| formula | space group | case | observed | theory | bulk modulus [GPa] |
|---|---|---|---|---|---|
| Al4SnCdO8 | C2/m | - | - | SevenNet-l3i5 (machine-learned potential) | 167 |
| HgCdSeTe | P3m1 | - | - | PET-OMat-S (machine-learned potential) | 37 |
| L21 MnCo2Ti | - | - | - | PET-OMat-S (machine-learned potential) | 148 |
| CdO | P4_2/mnm | - | CdO (halite, Fm-3m): bulk modulus 148 GPa (static compression) | PBEsol | 91 |
| RuNbSr2O6 | C2/m | - | - | MACE-MPA-0 (machine-learned potential) | 153 |
| Fe2CoPdB4 | Pm | - | - | PET-OMat-S (machine-learned potential) | 249 |
| perovskite KZnF3 | Pm-3m | - | bulk modulus 79.97 GPa (perovskite, 295 K, adiabatic, ultrasonic pulse) | PET-OMat-S (machine-learned potential) | 71 |
| MgHgS2 | P3m1 | - | - | PET-OMat-S (machine-learned potential) | 53 |
| CsTlI2 | P-3m1 | - | - | PET-MAD-S 1.6 (machine-learned potential) | 12 |
| Co2Ni2SiGe3 | Pm | - | - | PET-OMat-S (machine-learned potential) | 154 |
| CuRu3 | P-6m2 | - | - | PET-OMat-S (machine-learned potential) | 237 |
| tetragonal GeO2 | - | in the VO2 lattice | unstrained GeO2 (rutile, P42/mnm): bulk modulus 258 GPa (K' assumed 7) | r2SCAN | 183 |